{"compound": "InSc2", "space_group": "P63/mmc", "method": "AM05", "formation energy [eV/atom]": -0.41}
{"compound": "B1 CdTe", "method": "PBE+D4", "formation energy [eV/atom]": -0.30, "measured": "CdTe (F-43m): formation enthalpy -92.5 kJ/mol, or -0.479 eV/atom (single crystal, 298 K)"}
{"compound": "BeCdSeTe", "space_group": "P3m1", "method": "MACE-MPA-0+D3(BJ) (machine-learned potential)", "formation energy [eV/atom]": -0.27}
{"compound": "Al2B2N3Sb", "space_group": "Amm2", "method": "PBEsol", "formation energy [eV/atom]": -0.26}
{"compound": "CaF4Pb", "space_group": "R-3m", "method": "r2SCAN", "formation energy [eV/atom]": -3.44}
{"compound": "CrN2Ta", "space_group": "P-6m2", "method": "PBE", "formation energy [eV/atom]": -0.68}
{"compound": "In2SSb2SeTe4", "space_group": "Imm2", "method": "LAK", "remark": "doubtful: it includes the strain energy of another functional's geometry", "formation energy [eV/atom]": -0.05}
{"compound": "PdPtTe2", "space_group": "P-3m1", "method": "revPBE", "formation energy [eV/atom]": -0.28}
{"compound": "ScFe2", "space_group": "Fd-3m", "method": "RPBE", "remark": "doubtful: it includes the strain energy of another functional's geometry", "formation energy [eV/atom]": -0.21}
{"compound": "CuO6Sn5", "space_group": "P4mm", "method": "rev-vdW-DF2", "formation energy [eV/atom]": -1.29}
{"compound": "Mo2NbReS8", "space_group": "P3m1", "method": "PBE+D3(BJ)", "formation energy [eV/atom]": -0.89}
{"compound": "Ge2Si3", "space_group": "C2/m", "method": "PBEsol", "formation energy [eV/atom]": 0.01}
{"compound": "Al3B5Sb8", "space_group": "Imm2", "method": "rev-vdW-DF2", "formation energy [eV/atom]": 0.59}
{"compound": "PdRuSi2Zr", "space_group": "I-4m2", "method": "PBE", "formation energy [eV/atom]": -0.77}
{"compound": "MoSSe3Ti", "space_group": "P3m1", "method": "PBE+D3(BJ)", "formation energy [eV/atom]": -0.89}
{"compound": "AlGa2LuO6", "space_group": "Cm", "method": "PBEsol", "formation energy [eV/atom]": -2.53}
{"compound": "HgSe2Zn", "space_group": "P3m1", "method": "PW91", "formation energy [eV/atom]": -0.48}
{"compound": "Bi3SbTe6", "system": "freestanding sheet", "method": "PET-OMAD-S (machine-learned potential)", "formation energy [eV/atom]": -0.18}
{"compound": "CsNaSe", "space_group": "P4/nmm", "method": "revPBE", "formation energy [eV/atom]": -0.94}
{"compound": "AgGaO2", "space_group": "P4/mmm", "method": "vdW-DF-C09", "formation energy [eV/atom]": -0.84}
{"compound": "Al3Ga4P7", "space_group": "R3m", "system": "R3m ordering, 14% unlike pairs", "method": "PET-OMAD-S (machine-learned potential)", "formation energy [eV/atom]": -0.47}
{"compound": "Nb3Ni12Ti", "space_group": "Pmm2", "method": "PBE", "formation energy [eV/atom]": -0.33}
{"compound": "Ag3Ir3Mo2W4", "space_group": "Pm", "method": "rSCAN", "formation energy [eV/atom]": 0.25}
{"compound": "Ba2O6SnTi", "space_group": "P4/mmm", "method": "r2SCAN", "remark": "doubtful: it includes the strain energy of another functional's geometry", "formation energy [eV/atom]": -2.94}
{"compound": "GeCO4", "space_group": "Cc", "method": "optB86b-vdW", "remark": "doubtful: it includes the strain energy of another functional's geometry", "formation energy [eV/atom]": -1.29}
{"compound": "Cd2Cu2N", "space_group": "P4/mmm", "method": "LDA", "formation energy [eV/atom]": 0.30}
{"compound": "H2NiO2", "space_group": "P-3m1", "method": "rev-vdW-DF2", "formation energy [eV/atom]": -0.90, "measured": "formation enthalpy -529.7 kJ/mol (298 K)"}
{"compound": "c-HfO2", "method": "PW91", "remark": "doubtful: it includes the strain energy of another functional's geometry", "formation energy [eV/atom]": -3.42, "measured": "HfO2 (phase not stated): formation enthalpy -1146 kJ/mol"}
{"compound": "HfTa", "space_group": "R-3m", "method": "MACE-MPA-0 (machine-learned potential)", "formation energy [eV/atom]": 0.21}
{"compound": "RuNiAl2", "space_group": "P4/mmm", "method": "PBEsol", "formation energy [eV/atom]": -0.70}
{"compound": "CuGaPCl", "space_group": "Pmm2", "method": "PBE+D3(BJ)", "formation energy [eV/atom]": -0.17}
{"compound": "Al6InN8Sc", "space_group": "R-3m", "method": "SevenNet-0+D3(BJ) (machine-learned potential)", "formation energy [eV/atom]": -1.22}